Compound  Case  Method  Remark  Thermochemical threshold Eth(0 K) [eV]
gas-phase dissociative electron attachment e⁻ + AlMe2(CH2Ph) → AlMe2⁻ + CH2Ph  -  B2GP-PLYP-D3(BJ)//ωB97X-D3(BJ)  not checked against measurements; spin-contaminated  2.35
gas-phase dissociative ionization e⁻ + PCl2(OEt) → PCl2⁺ + OEt + 2 e⁻  -  r2SCAN-D4//ωB97X-D3(BJ)  not checked against measurements; a structure keeps a stray imaginary mode  12.14
the gas-phase dissociative ionization e⁻ + AsH3 → AsH2⁺ + H + 2 e⁻  -  ωB97M-V//ωB97X-D3(BJ)  -  12.41
formation of the GeO⁺/Cl⁻ ion pair in electron collisions with free GeOCl molecules  -  ωB97M-V//ωB97X-D3(BJ)  not checked against measurements  8.49
gas-phase dissociative ionization e⁻ + phenol → C6H5O (SMILES Oc1[c]cccc1) + H⁺ + 2 e⁻  -  CCSD(T)//ωB97X-D3(BJ)  -  18.42
Hf(OH)⁺ formation from gas-phase HfO(OH) (e⁻ + HfO(OH) → Hf(OH)⁺ + O + 2e⁻)  -  ωB97M-V//ωB97X-D3(BJ)  not checked against measurements; spin-contaminated  13.58
gas-phase dissociative ionization e⁻ + 4-MeOC6H4NH2 → C6H6NO⁺ (SMILES Nc1ccc([O])cc1) + CH3 + 2 e⁻  parent molecule: 4-methoxyaniline  r2SCAN-D4//ωB97X-D3(BJ)  -  9.30
gas-phase dissociative electron attachment e⁻ + Ta(NtBu)F → TaF⁻ + NtBu  -  PBE0-D3(BJ)//ωB97X-D3(BJ)  not checked against measurements  5.23
gas-phase dissociative electron attachment e⁻ + Ti(C5Me5)(OMe)3 → Ti(OMe)3⁻ + C5Me5  -  B2GP-PLYP-D3(BJ)//ωB97X-D3(BJ)  not checked against measurements  3.32
the gas-phase dissociative ionization e⁻ + GaF(NH2) → Ga(NH2) + F⁺ + 2 e⁻  -  PBE0-D3(BJ)//ωB97X-D3(BJ)  not checked against measurements  20.90
gas-phase dissociative ionization e⁻ + EtCOMe → CH3C(O)CH2⁺ (rearranged) + CH3 + 2 e⁻  parent molecule: 2-butanone  PBE0-D3(BJ)//ωB97X-D3(BJ)  -  10.36
dissociative electron attachment to gas-phase C2F3Cl yielding CFClCF⁻ + F  parent molecule: chlorotrifluoroethylene  B2GP-PLYP-D3(BJ)//ωB97X-D3(BJ)  not checked against measurements  2.89
Rh(PF3)3⁺ formation from gas-phase RhH(PF3)3 (e⁻ + RhH(PF3)3 → Rh(PF3)3⁺ + H + 2e⁻)  -  r2SCAN-D4//ωB97X-D3(BJ)  not checked against measurements  10.47
the gas-phase dissociative ionization e⁻ + SiF3(NMe2) → SiF2(NMe2)⁺ + F + 2 e⁻  -  PBE0-D3(BJ)//ωB97X-D3(BJ)  not checked against measurements  13.90
formation of the ReF⁺/O⁻ ion pair in electron collisions with free ReOF molecules  -  CCSD(T)//ωB97X-D3(BJ)  not checked against measurements; some of this molecule's thresholds have a large triples correction  13.48
dissociative electron attachment to gas-phase Si(NCO)3 forming NCO⁻ and Si(NCO)2  -  B2GP-PLYP-D3(BJ)//ωB97X-D3(BJ)  not checked against measurements  -0.19
the gas-phase dissociative electron attachment e⁻ + InMe(SMe) → InMe + SMe⁻  -  r2SCAN-D4//ωB97X-D3(BJ)  not checked against measurements  -0.01
the gas-phase ion-pair formation e⁻ + SO2 → SO⁺ + O⁻ + e⁻  -  PBE0-D3(BJ)//ωB97X-D3(BJ)  not checked against measurements  14.47
gas-phase dissociative electron attachment e⁻ + i-C3F7OCH3 → CF3CF(O)CF3 + CH3⁻  parent molecule: heptafluoroisopropyl methyl ether  B2GP-PLYP-D3(BJ)//ωB97X-D3(BJ)  not checked against measurements  3.73
formation of the CHF2CF⁺/H⁻ ion pair in electron collisions with free CHF2CHF molecules  parent molecule: 1,2,2-trifluoroethyl radical  PBE0-D3(BJ)//ωB97X-D3(BJ)  not checked against measurements  13.46
ion-pair process e⁻ + SnF4(OH2) → [SnF4]⁻ + [H2O]⁺ + e⁻ (gas phase)  -  r2SCAN-D4//ωB97X-D3(BJ)  not checked against measurements  10.57
formation of the ZrOF⁺/F⁻ ion pair in electron collisions with free ZrOF2 molecules  -  ωB97M-V//ωB97X-D3(BJ)  not checked against measurements  10.33
gas-phase dissociative ionization e⁻ + GeH2(OMe2) → GeH2⁺ (as loosely held pieces) + Me2O + 2 e⁻  -  PBE0-D3(BJ)//ωB97X-D3(BJ)  not checked against measurements  9.49
gas-phase dissociative electron attachment e⁻ + AlH(tBu) → AlH⁻ + tBu  -  r2SCAN-D4//ωB97X-D3(BJ)  not checked against measurements  1.05